DFT results

Crystal & Symmetry & Method & Result \\
\hline
Pb8MnSi6O21 & R-3c & r2SCAN+U & site moments (Mn) 4.31 μB \\
monoclinic Ba$_{2}$Cu$_{2}$RhO$_{6}$ & C2/m, monoclinic & r2SCAN+U & site moments (Cu) 0.46 μB; site moments (Rh) 0.71 μB \\